DFT results

## HfMoN2 in P-6m2, (11-20)-oriented surface, film thickness 7.3 Å
GGA-PBEsol results
nearest-neighbor distance averaged over all atoms: 2.099 Å
film thickness (nucleus to nucleus): 6.006 Å
closest atom–atom distance: 1.997 Å

## CuTaS3 in Pnma, (001)-oriented surface, film thickness 17.5 Å
GGA-PBEsol results
nearest-neighbor distance averaged over all atoms: 2.267 Å
film thickness (nucleus to nucleus): 15.48 Å
closest atom–atom distance: 2.244 Å

## FeB, (001) film, about 7 Å thick, with P for the outermost B
GGA-PBE results
nearest-neighbor distance averaged over all atoms: 2.027 Å
geometric thickness (center to center of the outermost atoms): 6.789 Å
nearest-neighbour distance from a substitution site to the rest of the slab: 2.203 Å

## GaSe in C2/m, sheet, 1 layer thick
r²SCAN+D3(BJ) results
nearest-neighbor distance averaged over all atoms: 2.440 Å
geometric thickness (center to center of the outermost atoms): 3.207 Å
unit-cell parameter a: 3.759 Å
lattice parameter b: 9.783 Å